First-principles data

Task: estimate the rev-vdW-DF2//r2SCAN+rVV10 result for the reaction GeH3SiH3(g) + H* → GeH3* + SiH4(g) (exchange with a surface group; the molecule's Ge atom gives one of its own H atoms to the leaving group, and takes the surface's) at a surface Ge atom on H-passivated Ge(001)-(2×1) (2.56 nm² cell) (remark: not checked against measurements; the saddle covers only part of the step).
Answer: activation barrier (from the adsorbed state) 1.41 eV, transition-state energy (relative to the separated reactants) 1.07 eV, reverse barrier (from the adsorbed products) 1.71 eV and overall barrier (largest rise from any state to a later one, desorption included) 1.41 eV

Task: estimate the r2SCAN+rVV10 result for the reaction 1/2 Cl2(g) → Cl(surface) on initially bare ZrN(100), after adsorbing 19.1 Cl per nm² (0.84 nm² cell) (remark: not checked against measurements; a rebuilt layer, which a real surface needn't reach; its electronic state is in doubt; the slab may be too thin).
Answer: mean reaction energy (from zero up to this coverage) -2.50 eV and mean reaction energy (from 14.3 per nm² up to this coverage) -2.60 eV